Simulation summary

Tl3MoF6 (R-3m, rhombohedral) by r2SCAN+U => hole effective mass mh* in the (001) plane 25 m0, hole effective mass along c 7.1 m0
LiGd(CO3)2 (C2/c) by r2SCAN meta-GGA => hole effective mass along the a axis 1.4 m0, effective hole mass along the ab-plane normal 4.3 m0, hole effective mass along the b axis 4.9 m0